Q: What does r²SCAN+SOC give for a PtBi$_2$(110) slab in Pnnm, orthorhombic (8.6 Å film) (remark: doubtful: it includes the strain energy of another functional's geometry)?
A: The surface energy is 0.7 J/m2.

Q: What does DFT (PBEsol) give for Sr3CaAg8Al8 in I4mm?
A: The volume is 21 Å³/atom.

Task: estimate the r2SCAN meta-GGA result for UTcC$_2$ in Pnma, orthorhombic.
Answer: volume 12 Å³/atom

Task: estimate the DFT (PBEsol) result for the neutral Se vacancy ($\mathrm{V_{Se}}$) (next to 1 Hg and 3 Zn) in HgZnSe$_2$ in Pmn2$_1$, orthorhombic (32-atom cell, from the pure elements).
Answer: formation energy 2.1 eV

Task: estimate the DFT-LDA result for TiAu$_4$ in C2/m, monoclinic.
Answer: density of states within about 0.4 eV of the Fermi level 0.739 states/eV per atom

Task: estimate the MACE-MPA-0 (machine-learned potential) result for P on the S site ($\mathrm{P_{S}}$) (site 5 of 6) in HgZn$_5$S$_6$ in P3m1, trigonal (1 in 24).
Answer: substitution energy 1.5 eV

Q: What does PET-OMat-S (machine-learned potential) give for Ti$_2$CoCu$_3$Al$_2$ in Pm, monoclinic?
A: The formation energy is -0.2 eV/atom.

Q: What does PET-MAD-S 1.6 (machine-learned potential) give for P on the As site ($\mathrm{P_{As}}$) in Fr$_2$NaAsBr$_6$ in Fm$\bar{3}$m, cubic (1 in 4)?
A: The substitution energy is 0.9 eV.

Task: estimate the MACE-MPA-0 (machine-learned potential) result for a neutral Zn-on-Ag antisite in Sc4AgCu2Zn in R-3m (32-atom cell, from the pure elements).
Answer: formation energy -0.2 eV

Task: estimate the vdW-DF result for a La$_3$NiCu$_3$(001) slab in C2/m, monoclinic (14.5 Å film).
Answer: work function 2.4 eV

Task: estimate the HLE16 result for W substituting for V (4-fold site) in MgV4O10 in P-1 (1 in 8).
Answer: calculated widest gap near the Fermi level 0.865 eV and calculated gap between filled and empty levels 0.000 eV

Task: estimate the r²SCAN+rVV10 result for a BaVF$_6$(11$\bar{2}$0) slab in R$\bar{3}$m, rhombohedral (11.1 Å film).
Answer: electron affinity 5.9 eV

Task: estimate the r2SCAN meta-GGA result for a 2D sheet of NbW$_2$S$_3$Te$_3$ in Cm, monoclinic (3 layers).
Answer: density of states within about 0.2 eV of the Fermi level 0.387 states/eV per atom

Q: What does r2SCAN meta-GGA give for Cd substituting for In (next to 2 As and 2 Sb) in In3GaAs3Sb in Pm (1 in 12)?
A: The lattice constant a is 7.533 Å, the lattice constant b is 4.254 Å, the lattice constant c is 7.566 Å, the mean distance from the doped site to its 4 nearest neighbours is 2.685 Å and the change in volume per atom is -0.507 %.

Task: estimate the PET-OMat-S (machine-learned potential) result for Ag substituting for Cu in La3Cu4Al4 in I-42m (1 in 12).
Answer: substitution energy 0.0 eV

Q: What does CHGNet 0.3.0 (machine-learned potential) give for InAlAsSb in P3m1, trigonal?
A: The volume is 29 Å³/atom.

Task: estimate the PET-OMAD-S (machine-learned potential) result for Pb4Sn4Se2TeS5 in Immm.
Answer: elastic Debye temperature 209.2 K

Q: What does HSE06 hybrid DFT give for Ti$_3$Ru$_4$Al in Fmmm, orthorhombic?
A: The volume is 14 Å³/atom.

Q: What does HSE06 hybrid DFT give for BaMgAuGe2 in F222?
A: The density of states within about 0.4 eV of the Fermi level is 0.239 states/eV per atom.

Task: estimate the r2SCAN meta-GGA result for a (100) thin film of Ag$_5$Al$_3$ (about 9 Å thick ({103} on the underlying tetragonal axes)).
Answer: work function 4.3 eV

Q: What does vdW-DF2 give for a (100) thin film of Sc$_2$Ni$_2$In (about 7 Å thick (on the ordered crystal's own axes), with Cu for the outermost Ni)?
A: The work function is 3.3 eV.

Q: What does vdW-DF3-opt2 give for Ta$_4$SnC$_2$As in P$\bar{6}$m2, hexagonal?
A: The density of states within about 0.4 eV of the Fermi level is 0.390 states/eV per atom.

Q: What does r2SCAN meta-GGA give for Bi substituting for Zn in ZnAl2GeN4 in I-42m (1 in 5)?
A: The substitution energy is 6.4 eV.

Task: estimate the r2SCAN meta-GGA result for a LaIr$_2$SnSb(100) slab in P4/nmm, tetragonal (6.6 Å film).
Answer: density of states within about 0.2 eV of the Fermi level 0.717 states/eV per atom

Task: estimate the optB86b-vdW result for the neutral Si vacancy ($\mathrm{V_{Si}}$) (9-fold site) in MgRh$_6$Si$_4$ in P$\bar{6}$m2, hexagonal (33-atom cell).
Answer: density of states within about 0.4 eV of the Fermi level 0.546 states/eV per atom

Q: What does PBEsol+D3(BJ) give for InGa$_4$Te$_7$ in Pmn2$_1$, orthorhombic?
A: The calculated widest gap near the Fermi level is 0.960 eV and the calculated gap between filled and empty levels is 0.000 eV.

Q: What does HSE06 hybrid DFT give for the (010) surface of Al2Si2O7 in P21/c (14.0 Å film)?
A: The surface energy is 1.1 J/m2.

Q: What does HISS give for a (10$\bar{1}$0) thin film of CsVMo$_2$O$_8$ (about 15 Å thick, with W for the outermost Mo)?
A: The net magnetic moment is 0.2 μB/atom.

Task: estimate the rev-vdW-DF2 result for Ga on the Al site ($\mathrm{Ga_{Al}}$) in HfRuCoAl in F$\bar{4}$3m, cubic (1 in 8).
Answer: density of states within about 0.4 eV of the Fermi level 0.230 states/eV per atom

Q: What does DFT-LDA give for a Sc$_2$RuSn(110) slab in P4/mmm, tetragonal (9.1 Å film)?
A: The work function is 4.2 eV.

Task: estimate the DFT (PBEsol) result for CoCu$_7$ in P2$_1$/m, monoclinic.
Answer: volume 11 Å³/atom

Task: estimate the HSE06 hybrid DFT result for AgCu2Sn4 in R-3m (remark: doubtful).
Answer: density of states within about 0.2 eV of the Fermi level 0.362 states/eV per atom